{"compound": "rhombohedral Ni3AgAs3", "space_group": "R-3m", "method": "r²SCAN+rVV10", "volume [Å³ per atom]": 15.0}
{"compound": "triclinic RuWO4N", "space_group": "P-1", "method": "r²SCAN+rVV10", "volume [Å³ per atom]": 11.6}
{"compound": "orthorhombic CdZn2TeSe2", "space_group": "Cmc2_1", "method": "r²SCAN+rVV10", "volume [Å³ per atom]": 26.0}
{"compound": "triclinic PdCrSe3", "space_group": "P-1", "method": "r²SCAN+rVV10", "volume [Å³ per atom]": 19.9}